1. Cu (#225), substitutional Ru-F pair (both on Cu sites), 108-site supercell, 4.05 Å apart, on lattice sites 3.57 Å apart, sharing no host neighbours: r2SCAN (remark: this method missed its lab check on indium's pairs in Cu and Ag) E_bind (> 0 attractive, < 0 repulsive) 0.017 eV
2. single Zn atom on freestanding monolayer h-BN with a tetravacancy (one B and its three nearest neighbours missing): HSE06+rVV10 on r²SCAN+rVV10 geometries (remark: the same calculation in r2SCAN+rVV10 missed its lab check) adsorption energy at the most stable site, relative to the isolated atom (positive = bound) 0.19 eV, ETS (through-sheet penetration, free atom = 0) 1.87 eV, energy at the global minimum site vs. adatom on the pristine sheet -0.05 eV, transition-state energy of through-layer migration, adatom on the pristine layer as reference 2.01 eV
3. isolated Nb atom on a suspended pristine GaSe monolayer: HSE06+rVV10 on r²SCAN+rVV10 geometries (remark: the same calculation in r2SCAN+rVV10 missed its lab check) adsorption energy at the most stable site, relative to the isolated atom (positive = bound) 3.78 eV
4. single Cs adatom on free-standing monolayer h-BN with an H-terminated six-atom ring vacancy (6 rim atoms, one H each): r²SCAN+rVV10 (remark: this method missed its lab check) adsorption energy at the most stable site, relative to the isolated atom (positive = bound) 0.28 eV, ETS (through-sheet penetration, free atom = 0) 2.34 eV, ΔE at the most stable site vs. bulk Cs 0.49 eV, energy relative to bulk Cs at the transition state for passing through 3.12 eV, energy at the global minimum site vs. adatom on the pristine sheet 0.00 eV, transition-state energy of through-layer migration, adatom on the pristine layer as reference 2.62 eV